Calculated properties

orthorhombic Bi$_{4}$S$_{3}$OTe$_{2}$ (C222, No. 21); rMS-RPBEl (remark: doubtful: it includes the strain energy of another functional's geometry); mixing energy relative to Bi$_{2}$O$_{2}$Te and Bi$_{2}$S$_{2}$Te in the I4/mmm structure 67.30 meV/atom